Computed values

r²SCAN+D3(BJ)-ATM predicts that Sn4Tl4Ca4LiNa3 (P-43m) has a formation energy of -0.46 eV per atom.
r2SCAN meta-GGA gives CuRh2W (I4/mmm) a formation energy of -0.16 eV per atom.
HSE06 hybrid DFT predicts that GaAgV4C2 (P-6m2) (remark: doubtful: it includes the strain energy of another functional's geometry) has a formation energy of -0.47 eV per atom.
r2SCAN meta-GGA predicts that rocksaline MoMgN2 has a formation energy of -1.07 eV per atom.
SevenNet-l3i5 (machine-learned potential) gives Ba3La4O9 (R3) a formation energy of -3.07 eV per atom.
PET-OMat-S (machine-learned potential) predicts that In2GaZr5 (I4/mcm) has a formation energy of -0.36 eV per atom.
r²SCAN+D4 predicts that a sheet of GaAlSe3 (Cmc21) (1 layer) (remark: doubtful: it includes the strain energy of another functional's geometry) has a formation energy of -0.80 eV per atom.
LAK gives AlGeO3 (P-31m) (remark: doubtful: it includes the strain energy of another functional's geometry) a formation energy of -2.50 eV per atom.
SevenNet-l3i5 (machine-learned potential) gives Al4Ni2PtRu (P4mm) a formation energy of -0.79 eV per atom.
OFR2 gives Mg3La3Pt2Pd (P-62m) (remark: doubtful: it includes the strain energy of another functional's geometry) a formation energy of -0.83 eV per atom.
DFT (PBEsol) gives IrWO5 (Amm2) a formation energy of -1.44 eV per atom.
r2SCAN meta-GGA gives Sn3HgMg4S6Te2 (I4mm) a formation energy of -0.82 eV per atom.
BLYP predicts that GaV2C (R-3m) (remark: doubtful: it includes the strain energy of another functional's geometry) has a formation energy of -0.44 eV per atom.
SevenNet-l3i5 (machine-learned potential) gives Ga3Pt2La2Ge3 (C2) a formation energy of -0.81 eV per atom.
r2SCAN meta-GGA gives Ba4Ru3O10 (Cmce) a formation energy of -2.16 eV per atom.
DFT-LDA predicts that AgZnSr8 (Cmmm) (remark: doubtful: it includes the strain energy of another functional's geometry) has a formation energy of -0.04 eV per atom.
DFT-LDA predicts that Ni2Fe2Mn (R-3m) (remark: doubtful: it includes the strain energy of another functional's geometry) has a formation energy of 0.28 eV per atom.
MS2 gives IrSbTe (P213) (remark: doubtful: it includes the strain energy of another functional's geometry) a formation energy of -0.47 eV per atom.
DFT-LDA predicts that Sn2Rh2Sr (I4/mmm) (remark: doubtful: it includes the strain energy of another functional's geometry) has a formation energy of -0.59 eV per atom.
PET-OMat-S+D3(BJ) (machine-learned potential) gives a sheet of In3GaSe3S (Pmc21) (1 layer) a formation energy of -0.46 eV per atom.
DFT (PBEsol) predicts that CdZnSr4O6 (C2/m) has a formation energy of -2.20 eV per atom.
SCAN+rVV10 predicts that Ti2CO (I4_1/amd) (remark: doubtful: it includes the strain energy of another functional's geometry) has a formation energy of -2.01 eV per atom.
DFT-LDA gives Pd5YMgAsP (P4mm) (remark: doubtful: it includes the strain energy of another functional's geometry) a formation energy of -0.82 eV per atom.
OFR2 predicts that PtNiBa2Ge6 (Amm2) (remark: doubtful: it includes the strain energy of another functional's geometry) has a formation energy of -0.58 eV per atom.
SevenNet-0 (machine-learned potential) predicts that CuAgSrBaO4 (Pmmm) has a formation energy of -1.59 eV per atom.
DFT (PBEsol) gives VFe2Sn2Pb (Cmmm) a formation energy of 0.08 eV per atom.
BEEF-vdW gives CoNbTiSi2 (C2/m) a formation energy of -0.73 eV per atom.
DFT-LDA gives WVS4 (Pmma) (remark: doubtful: it includes the strain energy of another functional's geometry) a formation energy of -1.04 eV per atom.
DFT (PBEsol) predicts that ZnPt5Rh4 (P4/mmm) has a formation energy of -0.11 eV per atom.
rVV10 gives a free-standing 2D crystal of TaZr2Se5Te (Cm) (1L nanosheet) a formation energy of -0.91 eV per atom.
MACE-MPA-0 (machine-learned potential) predicts that Ag5ZrSc4 (P4/mmm) has a formation energy of -0.22 eV per atom.
r2SCAN meta-GGA gives Cu2Ca4S5O (C2/m) a formation energy of -1.71 eV per atom.